Simulation summary

## CdPbHg₆Se₈ (Pm, no. 6)
r2SCAN results
lattice parameter a: 7.250 Å
lattice parameter b: 8.837 Å
lattice parameter c: 7.673 Å
density ρ: 7.279 g/cm^3
average nearest-neighbour interatomic distance: 2.691 Å
conventional unit-cell parameter β: 90.43 °

## Sc₂BiS (R3̄m, no. 166)
LDA results
density of states within about 0.2 eV of the Fermi energy: 0.628 states/eV per atom
⟨vF⟩: 3.825 10⁵ m/s
Hill-averaged shear modulus GH: 45.15 GPa
VRH Young's modulus: 116.4 GPa
stiffness matrix element C11: 138.0 GPa
stiffness matrix element C12: 52.61 GPa

## SrZn2Sb2 (P-3m1), +1.2% uniaxial strain along [1-100]
PBEsol results
density of states within about 0.2 eV of the Fermi energy: 0.049 states/eV per atom
total energy per atom referenced to zero strain: 0.813 meV atom⁻¹
uniaxial stress σ (positive in tension): 0.897 GPa

## K2Sb2TeSe3 (P1)
PET-OMat-S+D3(BJ) (machine-learned potential) results
remark: without LO-TO splitting
highest optical phonon frequency at Γ: 210 1/cm